Simulation summary

| Compound | Symmetry | Method | Remark | Mean altermagnetic spin-splitting energy calculated with the HSE06 hybrid functional [eV] |
|---|---|---|---|---|
| monoclinic MgVF5 | C2/c | a study of an altermagnet's splitting in HSE06 (with r²SCAN+U's k-mesh correction) | from a coarse k-mesh | 0.012 |
| orthorhombic Bi3FeO6 | Cmc21 | a study of an altermagnet's splitting in HSE06 (with r²SCAN's k-mesh correction) | from a coarse k-mesh | 0.025 |